DFT results

Ca2Pd6As3 (space group P31m), neutral Ca-on-Pd antisite (10-fold site), 33-atom cell, from the pure elements by r2SCAN meta-GGA → formation energy -0.13 eV
ordered MgGa₁.₅Al₀.₅O₄ (space group C2/m), neutral Ga vacancy (VGa) (6-fold site), 28-atom cell, from the pure elements by MACE-MPA-0+D3(BJ) (machine-learned potential) → formation energy 9.13 eV
ScPt2Zn (space group P63/mmc), neutral Sc interstitial, 32-atom cell, from the pure elements by DFT (PBEsol) → formation energy -1.41 eV
V₆MnCo (space group P4/mmm), neutral Co vacancy (Vac_Co), 32-atom cell, from the pure elements by HSE06 hybrid DFT (remark: doubtful: it includes the strain energy of another functional's geometry) → formation energy 3.79 eV
AuAl (space group P4/nmm), neutral Al vacancy (VAl), 32-atom cell, Al-rich by N12 (remark: doubtful: it includes the strain energy of another functional's geometry) → formation energy 1.01 eV
Pt₄NiAu (space group P4/mmm), neutral Pt vacancy (VPt) (next to 4 Ni and 8 Pt), 24-atom cell, from the pure elements by SevenNet-0 (machine-learned potential) → formation energy 1.09 eV
WSSe (space group Pm), neutral S vacancy (site 1 of 4), 24-atom cell, from the pure elements by DFT-LDA → formation energy 4.07 eV
CoAl6Ge2 (space group P31m), neutral Al-on-Ge antisite, 27-atom cell, from the pure elements by r²SCAN+SOC (remark: doubtful) → formation energy 0.22 eV
Ag₇Cu₂ (space group C2/m), neutral interstitial B atom (Bᵢ), 36-atom cell, Cu-rich by HSE06 hybrid DFT (remark: doubtful: it includes the strain energy of another functional's geometry) → formation energy 2.08 eV
cubic potassium hexabromoiridate(IV), neutral Br vacancy (VBr), 36-atom cell, from the pure elements by HSE06 hybrid DFT (remark: doubtful: it includes the strain energy of another functional's geometry) → formation energy 0.40 eV
NaIrPb₂O₆ (space group R3), neutral Na vacancy (VNa), 40-atom cell, from the pure elements by rMS-RPBEl (remark: doubtful: it includes the strain energy of another functional's geometry) → formation energy 2.93 eV
CaAg₄P₂ (space group P4₂/mnm), neutral Ag vacancy (VAg), 28-atom cell, from the pure elements by SCAN (remark: doubtful: it includes the strain energy of another functional's geometry) → formation energy 0.40 eV
NbCuIn2 (space group P4/mmm), neutral In-on-Nb antisite, 32-atom cell, from the pure elements by HSE06 hybrid DFT (remark: doubtful: it includes the strain energy of another functional's geometry) → formation energy 2.54 eV
Sc₇P₃ (space group P6₃mc), neutral interstitial Sc (Scᵢ), 40-atom cell, Sc-rich by r²SCAN+rVV10 → formation energy 3.56 eV
MnAu₂Al (space group P6₃/mmc), neutral Al vacancy (VAl), 32-atom cell, from the pure elements by DFT (PBEsol) (remark: doubtful) → formation energy 1.76 eV
Pd₃Ni₃Ge₂Si (space group P31m), neutral interstitial N atom (Nᵢ), 27-atom cell, from the pure elements by PET-OMat-S (machine-learned potential) → formation energy 2.93 eV
MgPb₂SnTe₄ (space group P2/m), neutral Mg vacancy (VMg), 32-atom cell, from the pure elements by PET-OMAD-S (machine-learned potential) → formation energy 1.91 eV
Ta₄W₃Mo₄ (space group C2/m), neutral W vacancy (VW) (next to 3 Mo, 3 Ta and 2 W), 44-atom cell, from the pure elements by SG4 (remark: doubtful: it includes the strain energy of another functional's geometry) → formation energy 4.37 eV
RbMnO2 (space group P-1), neutral Rb vacancy (7-fold site), 24-atom cell, from the pure elements by DFT (PBEsol) (remark: not the ground state) → formation energy 1.66 eV
ScTe (space group P4/nmm), neutral Te interstitial, 32-atom cell, Sc-rich by HSE06 hybrid DFT (remark: doubtful: it includes the strain energy of another functional's geometry) → formation energy 4.25 eV
VMnGaC (space group P3̄m1), neutral interstitial N atom (Nᵢ), 32-atom cell, from the pure elements by HSE06 hybrid DFT (remark: doubtful: it includes the strain energy of another functional's geometry) → formation energy 1.98 eV
ordered Cs₀.₅Na₀.₅MgSb (space group P4mm), neutral Sb vacancy (VSb) (site 2 of 2), 24-atom cell, from the pure elements by r²SCAN+D3(BJ)-ATM → formation energy 3.41 eV
MnCo₂Al (space group P4/mmm), neutral Al vacancy (VAl), 32-atom cell, from the pure elements by DFT (PBEsol) → formation energy 4.26 eV
SrPtPoO₆ (space group P312), neutral interstitial Po (Poᵢ), 27-atom cell, from the pure elements by HSE06 hybrid DFT → formation energy 2.78 eV